First-principles data

Q: What does ωB97M-V//ωB97X-D3(BJ) give for gaseous NiCl2(tmeda)⁺ (cation of: dichloro(tetramethylethylenediamine)nickel) (remark: a ground state's spin is unsure)?
A: The ground-state 2S + 1 value is 4.

Task: estimate the ωB97M-V//ωB97X-D3(BJ) result for gaseous NiH(SH)Cl2 (remark: spin-contaminated; a species has a lower, rearranged form).
Answer: 2S + 1 of the lowest-energy spin state 1

Task: estimate the ωB97M-V//ωB97X-D3(BJ) result for gaseous Rh(CH3O)3.
Answer: 2S + 1 of the lowest-energy spin state 1

Q: What does ωB97M-V//ωB97X-V give for gaseous Ni(NH2)2Cl2 (remark: spin-contaminated; a species has a lower, rearranged form)?
A: The 2S + 1 of the lowest-energy spin state is 1.

Task: estimate the ωB97M-V//ωB97X-D3(BJ) result for gaseous Co((CH3)3CNH)(CO)3 (remark: a ground state's spin is unsure).
Answer: 2S + 1 of the lowest-energy spin state 3

Q: What does ωB97M-V//ωB97X-D3(BJ) give for gaseous Cr(C2H4)(CO)4⁻ (anion of: tetracarbonyl(ethylene)chromium)?
A: The ground-state 2S + 1 value is 2.

Task: estimate the ωB97M-V//ωB97X-D3(BJ) result for gaseous Mo(OH)3Cl2.
Answer: 2S + 1 of the lowest-energy spin state 2

Q: What does ωB97M-V//ωB97X-D3(BJ) give for gaseous Ni(SiClF2)Cl?
A: The 2S + 1 of the lowest-energy spin state is 1.